(2×1) dimer reconstruction of silicon (100) bearing one chemisorbed hydrogen atom on each dimer atom, reaction Si-H* + SiHCl3 → Si-Cl* + SiH2Cl2 (ligand's swap with surface hydrogen), periodic cell with a 1.18 nm² cross section / HSE06-D3(BJ)//r2SCAN+rVV10 (remark: its k-points omit Γ, so the gap may be too wide) / vacuum-aligned lowest empty level of the slab after reaction and purge of any gaseous product: -3.61 eV